| Formula | Symmetry | Case | Functional | c-axis resistivity scaling figure of merit (ρ<sub>0λ</sub>) [10⁻¹⁶ Ω m²] |
|---|---|---|---|---|
| AuHfTi | P-3m1 | at the lattice parameters of TiNbAu | PBEsol | 10.00 |
| SnCuLu | P6<sub>3</sub>mc | - | PBEsol | 95.96 |
| RhBaSi<sub>3</sub> | I4mm | - | r2SCAN | 19.00 |
| Zr4MoPd | P4/mmm | - | PBEsol | 12.86 |